Calculated properties

Calculations on Zn2SnO4 (P4122) with 12.5% of the Zn sites occupied by Ta (3.1×10²¹ cm⁻³) (periodic array of neutral dopants, site beside 6 O, at the undoped r2SCAN lattice, site symmetry 1, no spin-orbit coupling) with HSE06 on r²SCAN geometries (remark: not checked against measurements) yield a theoretical mean energy of the third-lowest majority-spin impurity band in the gap (above the valence band edge) of 3.65 eV, a theoretical bottom of the third-lowest majority-spin impurity band in the gap (above the valence band edge) of 3.53 eV, a theoretical top of the third-lowest majority-spin impurity band in the gap (above the valence band edge) of 3.73 eV, a filling of the third-lowest majority-spin impurity band in the gap of 100 %, a share on Ta of the third-lowest majority-spin impurity band in the gap of 72 % and a share on Ta's neighbors of the third-lowest majority-spin impurity band in the gap of 15 %.
Calculations on CH3C(C)NCCHN* → CH3C(C)NC* + HCN* on AlCl-precovered (3.3 nm⁻²) Al/Co-terminated CoAl(110) (0.91 nm² cell) with rev-vdW-DF2 (remark: not checked against measurements) yield a reaction energy (each species adsorbed separately) of -0.80 eV.
Calculations on a single Mo adatom on Al(111) with Ta in a quarter of its top layer with r²SCAN+rVV10 (remark: the added element's arrangement is assumed) yield a distance to the nearest Ta atom (at its lowest site) of 2.35 Å, a height above the clean surface's outermost atom (at its lowest site) of 1.63 Å, a Bader charge (at its lowest site) of -1.51 e and a magnitude of its Hirshfeld spin moment (at its lowest site) of 0.00 μB.
Calculations on a C atom (in a molecule with no bond to the surface; bonded to 2 H, O and C) of intact adsorbed BuOH on (0001)-oriented β-Si3N4 with surface concentrations of 6.0 × 10¹⁴ NH2/cm² and 6.0 × 10¹⁴ NH/cm² (coverage 0.67 per nm²) with PBEsol ΔSCF on r²SCAN+rVV10 geometries (remark: not checked against measurements) yield a core-level C 1s binding-energy shift (relative to C bonded to 2 H, O and C in gaseous BuOH) of -1.64 eV.
Calculations on interstitial hydrogen in amorphous indium silicon oxide (In:Si = 5:1) with HISS (remark: a learned potential made the glass; not checked against measurements) yield a standard deviation over sites of the transition level (+1/-1, counting only the hydride at -1) of 0.17 eV.
With r²SCAN on r²SCAN+rVV10 geometries, we obtain for an N atom (bonded to 2 C and Zr, and to Si of the surface) of intact adsorbed Zr(NMe2)4 on F–Si(100)(2×1) with one Si–F bond per dimer atom (coverage 0.85 per nm²) (remark: at best metastable, as a reacted form is lower) a Bader charge of N (ground state) of -1.49 e, a Bader charge of N (with the core hole, counting its charge) of -1.32 e and an adsorbate's gain of Bader electrons with the core hole (which overstates the charge transfer) of 0.22.
Calculations on Sc migration by the vacancy mechanism in RuTi (Pm-3m) (starting from Sc on Ru's site and a vacancy of Ru, whose lowest pair has Sc moved to Ti's site) with optB86b-vdW on r²SCAN geometries (remark: the same calculation in r2SCAN missed its lab check; a structure wasn't relaxed in its final electronic state; may not be converged with the cell's size; an upper bound) yield an activation energy of diffusion at a fixed vacancy concentration of 3.71 eV.
With rev-vdW-DF2//r²SCAN+rVV10, we obtain for WF6 on the GaN(10-10) surface, terminated by F on the outermost Ga and H on the outermost N, one per atom (coverage 1.01 per nm², intact) (remark: not checked against measurements) an adsorption energy (negative if bound) of -0.34 eV.
Calculations on the reaction SiH3N(CH3)2* → SiH2N(CH3)2* + H* on Si-terminated NbSi2(10-12) precovered with 3.9 CH3O per nm² (1.53 nm² cell) with harmonic transition-state theory on optB88-vdW//rev-vdW-DF2 (remark: the same calculation in rev-vdW-DF2 missed its lab check on clean surfaces' barriers; the layer rearranges into a higher form than its reference, and a lower one may exist; may be too fast, as any rise to the separated fragments isn't counted) yield a log10 of the reaction probability per collision from the gas (300 °C, if the layer doesn't block it) of 0.0.
Calculations on inward diffusion of F at the Ni/Si-terminated NiSi(010) surface (axes b < a < c, 1.7 F atoms/nm², from its most stable site up to 2.15 Å deep to that 2.15 to 4.3 Å deep) with r²SCAN+rVV10 on rescaled rev-vdW-DF2 geometries (remark: not checked against measurements; metastable, as a structure with a displaced host atom lies lower; a lower route may have been missed; the saddle leads to a state with a displaced host atom; not the effective barrier, as the route passes a lower minimum that would trap the atom) yield an energy of the saddle point relative to the starting site (without zero-point energy) of 0.73 eV.
With r²SCAN with HSE06 band edges, we obtain for an interstitial Cr atom (Cr_i) in Si2CN4 (Aea2, No. 41) (remark: a lower state may be missing; less sure for a partly filled d or f shell; an unsure finite-size correction; the host's gap may be too narrow) a transition level above valence band (+2/+1) of 2.36 eV and a transition level below conduction band (+2/+1) of 3.42 eV.
Calculations on an O atom (bonded to 3 Ga; 1.90 Å from the defect) at an O vacancy (charge +2; the missing O was bonded to 3 Ga; nearest metals Ga at 1.5 Å, Ga at 2.0 Å, Ga at 2.8 Å, Ga at 3.0 Å and Ga at 3.4 Å) in amorphous Ga-Zn oxide (Ga:Zn = 5:1) with HSE06 on r²SCAN geometries (remark: such values missed their lab check; a learned potential made the glass) yield a quadrupole coupling C_Q of ¹⁷O of 4.60 MHz.
With LAK on r²SCAN geometries, we obtain for an O atom (bonded to 2 In, 1 Ga and 1 Zn; to 2 In and 1 Ga without the defect; 3.07 Å from the defect) at an O vacancy (charge 0; the missing O was bonded to 1 In, 1 Ga and 2 Zn; nearest metals In at 1.5 Å, Zn at 1.8 Å, Ga at 2.0 Å, Zn at 2.5 Å and Ga at 3.6 Å) in amorphous In-Ga-Zn-O (In:Ga:Zn = 1:3:2) (remark: such values missed their lab check; a learned potential made the glass) a quadrupole coupling C_Q of ¹⁷O of 2.33 MHz.
Calculations on the reaction SiH2I2* → SiH2I* + I* on Si-terminated IrSi(011) (axes b < a < c) precovered with 2.5 CH2CHCH2 per nm² (1.57 nm² cell) with rev-vdW-DF2 (remark: not checked against measurements; it may split as it lands) yield a reaction energy (each species adsorbed separately) of -2.11 eV.
With ωB97M-V/C-PCM//B3LYP-D4, we obtain for the aqueous cleavage of the Si-Si bond of SiH(OSiH3)2-SiH3 (a cluster model of silicon's native oxide) by OH⁻ with N(CH3)4⁺ (3 further explicit waters, etchant at 1 mol/L, its parts already together, associative path) (remark: this method missed its lab check) a Gibbs energy of the reactant complex relative to the separated reactants (25 °C) of 27.2 kJ/mol, a Gibbs energy of the first transition state relative to the separated reactants (Si-O forms and H transfer, 25 °C) of 28.4 kJ/mol, a Gibbs energy of the first intermediate relative to the separated reactants (adduct, 25 °C) of -14.5 kJ/mol, a Gibbs energy of the second transition state relative to the separated reactants (Si-Si breaks, 25 °C) of -10.8 kJ/mol, a Gibbs energy of the second intermediate relative to the separated reactants (with the bond broken and a new group on the center, 25 °C) of -39.0 kJ/mol and a Gibbs energy of the third transition state relative to the separated reactants (H transfer, 25 °C) of -34.5 kJ/mol.
Calculations on an ordered monolayer of the carboxylic acid C13H10O2 (R-COOH → RCOO* + H*, R = biphenyl-4-yl, H* on a surface anion) on (001) face of bare monoclinic HfO2 (2.53 molecules per nm², 2 per cell) with optB88-vdW on rev-vdW-DF2 geometries (remark: not checked against measurements; the surface may rebuild to a lower form; includes a rearrangement of the surface) yield a reaction energy per molecule (from the uncoated surface and the gas, negative if favourable) of -3.45 eV.
Calculations on gaseous MoCl(NH2) (name: amidochloromolybdenum) with binary-encounter-Bethe (BEB) theory on G0W0 levels//ωB97X-D3(BJ) (remark: not checked against measurements) yield a peak total electron-impact ionization cross section of 12.7 Å² and an electron energy at the peak of the ionization cross section of 68 eV.
Calculations on the Y–Y complex (Y_Al–Y_Al) in sapphire (Al2O3) (charge 0, atom: O with 2 Al at 1.81 to 1.94 Å and 2 Y at 2.06 to 2.22 Å, 2.1 Å from the defect) with HSE06 ΔSCF on r²SCAN geometries (remark: such values missed their lab check) yield a core-level O 1s binding-energy shift (relative to the perfect crystal) of -0.72 eV.
With TASK on r²SCAN geometries, we obtain for Mg-doped InSb (F-43m, 9.0×10²⁰ cm⁻³, 6.25% of In sites substituted) (periodic array of neutral dopants, at the undoped r2SCAN+rVV10 lattice, no spin-orbit coupling) (remark: the same calculation in HSE06 missed its lab check) a rise of the absorption edge (undoped host with as many holes in rigid bands) of 0.624 eV, an optical effective mass (undoped host with as many holes in rigid bands) of 0.387 m_e and a unscreened plasma energy (undoped host with as many holes in rigid bands) of 1.79 eV.
With detailed balance with unit sticking on optB88-vdW//rev-vdW-DF2, we obtain for CH3CCH on the θ-CuAl2(101) surface terminated by Al and Cu (remark: the same calculation in rev-vdW-DF2 missed its lab check on binding energies) a log10 of the desorption rate constant in s⁻¹ (200 °C) of -2.8, a log10 of the desorption rate constant in s⁻¹ (300 °C) of 0.7 and a log10 of the desorption rate constant in s⁻¹ (400 °C) of 3.1.
With optB88-vdW//rev-vdW-DF2, we obtain for adsorbed atomic I on Si-terminated, (112)-oriented tetragonal WSi2 predosed with F to a coverage of 14.5 × 10¹⁴ atoms/cm² (1.24 nm² cell) (remark: the same calculation in rev-vdW-DF2 missed its lab check on clean surfaces; the surface itself rearranges; the layer rearranges into a higher form than its reference, and a lower one may exist; an adsorbed state may be short-lived; the layer has a lower arrangement that the search missed; may include a further rebuilding of the surface) an adsorption energy (negative if bound) of -1.85 eV and a change in adsorption energy from the clean surface (positive if weaker) of 0.91 eV.
With PBEsol ΔSCF on r²SCAN+rVV10 geometries, we obtain for a surface Au atom (bonded to H and 9 Au; 0.1 Å above the adsorbate-free surface's top heavy atom; one of 3 alike) beside the adsorbed product of the step SiH4 → SiH3* + H* on clean (111) surface of gold (coverage 0.86 per nm²) (remark: its lab check passed, but had no case like this; the real surface's full reconstruction is left out; the product may have lower forms) a core-level Au 4f7/2 binding energy (from the Fermi level, calibrated to one measured line) of 83.76 eV and a core-level Au 4f7/2 binding-energy shift (relative to the substrate's own line) of -0.18 eV.
Calculations on 2H-MoS2 (P63/mmc) substitutionally doped with arsenic to 5.8×10²⁰ cm⁻³ (1.56% of the sulfur sites) (bulk layered crystal, periodic array of neutral dopants, at the undoped r2SCAN+rVV10 lattice, no spin-orbit coupling) with HSE06 on r²SCAN+rVV10 geometries (remark: this method missed its lab check) yield an optical effective mass of the holes of 0.796 m_e and a unscreened plasma energy of 0.999 eV.
Calculations on the defect pair of chlorine and off-center oxygen, each replacing one nickel atom, in NiAl (Pm-3m, No. 221) (CsCl type structure, 108-site supercell) with r²SCAN (remark: not checked against measurements; may include binding to the vacancy beside O; the two sharing one site, which wasn't tried, may be lower; the interaction reaches far, so further shells and periodic images may matter) yield a binding energy (of the most stable configuration found, positive if they attract) of 0.684 eV.
Calculations on gaseous MoF2Cl4 (name: tetrachlorodifluoromolybdenum) with binary-encounter-Bethe (BEB) theory on G0W0 levels//ωB97X-D3(BJ) (remark: not checked against measurements) yield a total electron-impact ionization cross section at 12 eV of 0.0878 Å², a total electron-impact ionization cross section at 15 eV of 2.12 Å², a total electron-impact ionization cross section at 20 eV of 6.69 Å², a total electron-impact ionization cross section at 30 eV of 13.1 Å², a total electron-impact ionization cross section at 50 eV of 18.6 Å² and a total electron-impact ionization cross section at 70 eV of 19.9 Å².
Calculations on the transition state of the gas-phase ligand exchange Mo(N(CH3)2)4 + Si2H6 → MoH(N(CH3)2)3 + CH3N(CH3)SiH2SiH3 (singlet path) with ωB97X-D3(BJ) yield a Mo-N distance (breaking bond) of 2.12 Å, a Mo-N Mayer bond order (breaking bond) of 0.53, a Si-H distance (breaking bond) of 1.62 Å, a Si-H Mayer bond order (breaking bond) of 0.52, a Mo-H distance (forming bond) of 1.88 Å and a Mo-H Mayer bond order (forming bond) of 0.35.
With ωB97M-V/SMD//B3LYP-D4, we obtain for oxalic acid cleavage of the Ti-O bond in Ti(OH)3-OTi(OH)3, a cluster model of TiO2, in aqueous solution (3 further explicit waters, etchant at 1 mol/L, a path on which the metal first binds the new group) (remark: this method missed its lab check; no saddle was found, so a constrained structure stands in for it; includes the metal's uptake of water; the metal may hold too few waters; forms with a further bridge, which can be much lower, were left out) an electronic energy of the second transition state relative to the separated reactants (Ti-O forms) of -103.5 kJ/mol.
With r²SCAN, we obtain for a Hf-for-Ti substitution (Hf_Ti) in TiC (Fm-3m, No. 225) (remark: not checked against measurements) a solution energy (against bulk Hf and bulk Ti) of 0.27 eV.
Calculations on a ferroelectric Pca2_1 Hf0.5Zr0.5O2(001) film sandwiched between Mo(110) electrodes under short-circuit conditions (8 cation planes thick, ordered alloy, bcc Mo strained to fit the film, abrupt single-domain model, polarization counted from cubic fluorite, with Pt in place of the metal of the electrode's first plane at its top interface) with LDA on r²SCAN+rVV10 geometries (remark: not checked against measurements; an electrode reconstructed; such voltages were far off in lab checks, mostly with the wrong sign) yield a built-in voltage (top electron barrier minus bottom, at zero displacement field) of 0.93 V.
Calculations on Pt diffusion via vacancies in Ni2Al3 (P-3m1, No. 164) (on Ni's site, paired with a vacancy of Ni) with optB86b-vdW on r²SCAN geometries (remark: not checked against measurements; activation energies built on it missed their lab check) yield a migration barrier (within the (001) plane) of 2.56 eV, a upper bound on the migration barrier (in all three dimensions) of 2.82 eV and a top of the highest hop in which the guest moves (above the lowest guest-vacancy pair) of 2.56 eV.
With PBE0-D3(BJ)/SMD//B3LYP-D4, we obtain for the aqueous cleavage of the Si-Si bond of SiH3-SiH3 (a cluster model of silicon) by HF2⁻ (6 further explicit waters, etchant at 1 mol/L, direct path with no adduct) (remark: this method missed its lab check; the change with temperature is unreliable) a log10 of the Eyring rate per bond in s⁻¹ (80 °C, 1 mol/L of etchant) of -3.7.
Calculations on a C atom (bonded to H and 2 C; one of 4 alike) of intact adsorbed HfCp(NMe2)3 on hydroxylated wz-ZnO(0001) (5.6 μ-OH nm⁻²) (coverage 0.92 per nm²) with HSE06 ΔSCF on r²SCAN+rVV10 geometries (remark: not checked against measurements; the slab has an unscreened polarization field; partly dissociated, with a bond stretched by over 18%; a bond of the surface opens) yield a core-level C 1s binding-energy shift (relative to C bonded to H, 2 C and Hf in gaseous HfCp(NMe2)3) of -3.81 eV.